VCd₈Li₃S₁₂ (space group P-4); DFT-r2SCAN; net magnetization 0.00 μ_B/atom
BeCu₃O₄ (space group P4₂/mmc); r²SCAN+U; mass density 5.63 g cm⁻³
ZnBeSe₂O₈ (space group P-4); DFT-HSE06; theoretical minimum direct energy gap 5.85 eV
SnIn₄Te₃ (space group I4/mcm); r²SCAN+rVV10; incompressibility 34 GPa
AlSeF₇ (space group P1), nonmagnetic calculation; DFT-r2SCAN; mass density 3.35 g cm⁻³; energy of cohesion 4.03 eV atom⁻¹
TiFeB₂O₆ (space group C2/c); r²SCAN+U; net magnetization 0.00 μ_B/atom
Ga₅NiCo₄ (space group P4/m); DFT-r2SCAN; net magnetization 0.00 μ_B/atom
ZnCu₂As₂ (space group P4₂/nmc); r²SCAN+rVV10; average volume per atom 17.6 A^3/atom
MoB2O6 (space group P1), (001) surface; DFT-r2SCAN; surface energy per unit area 0.36 J/m^2
Fr2BiCu3F11 (space group Pm); r²SCAN+U (remark: the magnetic order is undecided); site magnetic moment (max.) 0.80 μB; μ_0M_s 0.00 T; energy of the lowest non-ferromagnetic order relative to the ferromagnetic state -14 meV per magnetic atom
Sr4Tc5O15 (space group P4/m); DFT-r2SCAN; ΔH_f -2.27 eV atom⁻¹
(013)-oriented NiCrSm₂Si₄ surface (space group Pmmn); DFT-r2SCAN; surface energy per unit area 1.55 J/m^2
NiNb₂O₆ (nickel niobate) (space group P4₂/mnm); G0W0@r²SCAN; spin-conserving E_g^dir (G0W0/r²SCAN) 2.92 eV; splitting between majority- and minority-spin conduction band minima in r²SCAN-based G0W0 0.00 eV; r2SCAN+G0W0 band gap 2.91 eV; valence band edge spin splitting (G0W0 on r2SCAN) 0.00 eV [measured: NiNb2O6 (columbite-type orthorhombic, Pbcn): band gap 2.2 eV]
CoCuRbO₂ (space group R3m); r²SCAN+U; average volume per atom 14.2 A^3/atom
MnMo2O7 (space group C2/c); DFT-r2SCAN; shear modulus 15 GPa; Young's modulus 37 GPa
Fe₄BaSb₁₂ (space group Im-3), double counting: fixed, bands: r2scan, kelvin: 600; r²SCAN+DMFT at 600 K with a fixed double counting; magnetic-ion share of the DMFT DOS at the gap edge where that share is smaller (0 if gapless or if a wide band sets the gap) 0.00 %
GaIn₂Hf₃ (space group Cmmm); DFT-r2SCAN; mass density 11.40 g cm⁻³; energy above the convex hull of competing phases 83 meV per atom; energy of cohesion 4.74 eV atom⁻¹; density of states at the Fermi level 0.55 per eV per atom
Bi2NiO5 (space group P212121); r²SCAN+U+rVV10; ΔH_f -1.22 eV atom⁻¹
GaAgSiO₅ (space group P1); DFT-r2SCAN; mass density 4.09 g cm⁻³; energy of cohesion 4.81 eV atom⁻¹
Ge₂MoO₆ (space group Pbcn); DFT-HSE06; theoretical minimum direct energy gap 1.64 eV
B5O3N3 (space group Ama2); DFT-r2SCAN; incompressibility 85 GPa
CdSiAsP (space group I2₁2₁2₁); DFT-HSE06; average volume per atom 22.6 A^3/atom
Pt₂Cr (space group I4/mmm); DFT-r2SCAN; ΔH_f -0.41 eV atom⁻¹
MnFe2O4 (space group R-3); r²SCAN+U; mass density 3.86 g cm⁻³; energy above the convex hull of competing phases 83 meV per atom [measured: MnFe2O4 (spinel, Fd-3m): density 4.87 g/cm³ (X-ray density)]